Computed values

unsupported GaN(100) film (NaCl structure, Fm-3m, 8 cation layers), 3 adsorbed H2O per face in a 2×2 cell (36 Å²) by one-shot HSE06 on r2SCAN+rVV10 orbitals and geometries (remark: this method missed its lab check; it may have no barrier to the lower form; sensitive to the arrangement of H; only metastable; the k-mesh can miss a band edge) -> ionization energy from the bulk VBM averaged over both surfaces 5.28 eV